{"compound": "an isolated pair of neutral Sn and I atoms", "system": "lowest electronic state found, spin-unrestricted", "method": "scalar-relativistic r²SCAN", "⟨S²⟩ value at R = 0.35 Å": 0.75, "⟨S²⟩ value at R = 0.4 Å": 0.75, "⟨S²⟩ value at R = 0.45 Å": 0.75, "⟨S²⟩ value at R = 0.5 Å": 0.76, "⟨S²⟩ value at R = 0.6 Å": 1.74, "⟨S²⟩ value at R = 0.7 Å": 8.75}
{"compound": "gas-phase reaction HfEt(NMe2)3 → HfH(NMe2)3 + C2H4", "method": "transition-state theory on CCSD(T)//PBE0-D3(BJ)", "remark": "not checked against measurements", "lg(k∞/s⁻¹) at T = 200 °C": -3.9, "lg(k∞/s⁻¹) at T = 300 °C": -1.0, "lg(k∞/s⁻¹) at T = 400 °C": 1.1}
{"compound": "amorphous-phase InGaZnO4", "system": "O atom (bonded to 1 In, 1 Ga and 1 Zn; 2.78 Å from the defect) at an O vacancy holding one H (charge -1; as H on metal; the missing O was bonded to 3 In and 1 Ga; nearest metals Ga at 1.5 Å, Zn at 1.9 Å, Ga at 2.2 Å, Zn at 3.2 Å and Ga at 3.3 Å)", "method": "r2SCAN", "remark": "not checked against measurements; a learned potential made the glass; metals trap two of the electrons, and in HSE06 such forms are almost never as stable as charge +1; without the cell's charged background, about 0.2 eV higher per unit of positive charge; with the core hole its sign may differ", "initial-state contribution to the O 1s binding energy shift from the average over O atoms in the defect-free film [eV]": -0.45, "initial-state ΔBE(O 1s) vs. the same atom without the defect [eV]": -0.12}
{"compound": "gas-phase dissociative ionization e⁻ + Zn(OtBu) → Zn⁺ + OtBu + 2 e⁻", "method": "B2GP-PLYP-D3(BJ)//ωB97X-D3(BJ)", "remark": "not checked against measurements", "thermodynamic energy threshold E_thr at 0 K [eV]": 10.65}
{"compound": "EI fragmentation PdO + e⁻ → O⁺ + Pd + 2e⁻ in the gas phase", "method": "ωB97M-V//ωB97X-D3(BJ)", "remark": "not checked against measurements", "thermodynamic energy threshold E_thr at 0 K [eV]": 15.93}
{"compound": "SiO2 on the polar faces of 4H-SiC", "system": "Si atom (bonded to 1 F at 1.59 Å and 3 C at 1.86 to 1.89 Å; bonded to the added F; 0.8 Å into the 4H-SiC from the interface at the Si face (0001) of 4H-SiC) at a Si dangling bond (backed by three C) with added F (charge 0; 0.1 Å into the 4H-SiC from the interface at the Si face (0001) of 4H-SiC) in a stack", "method": "PBEsol ΔSCF on HSE06 geometries", "remark": "atoms' shifts narrowly missed their lab check; one small model of the interface; the frozen core made Si's shifts 12% too large in test molecules", "Si 2p XPS peak shift toward higher binding energy relative to the mean line inside defect-free 4H-SiC [eV]": 0.69, "Si 2p initial-state shift with respect to the average binding energy in the interior of the 4H-SiC without the defect [eV]": 0.31, "core-hole screening component of the silicon 2p XPS shift from the mean peak position inside the 4H-SiC without the defect [eV]": 0.38}
{"compound": "wurtzite AlN", "system": "Mo interstitial, neutral charge state", "method": "r2SCAN", "molybdenum–nitrogen distance for the 3 closest nitrogen neighbors [Å]": 2.21, "longitudinal force constant ΦL(Mo–N) for the 3 N atoms nearest to Mo [eV/Å²]": 12.7, "molybdenum–aluminum distance for the 3 closest aluminum neighbors [Å]": 2.26, "longitudinal force constant ΦL(Mo–Al) for the 3 Al atoms nearest to Mo [eV/Å²]": 15.1, "Mo–N distance (4th to 6th nearest N atoms) [Å]": 2.32, "Mo–N stretching force constant for the 4th to 6th nearest N atoms [eV/Å²]": 6.1}
{"compound": "α-GeSe", "space_group": "Pnma", "system": "Cu interstitial", "method": "r²SCAN+rVV10 with HSE06 band edges", "remark": "a lower state may be missing", "most positive thermodynamically stable charge state [e]": 1, "lowest thermodynamically stable charge state [e]": -1}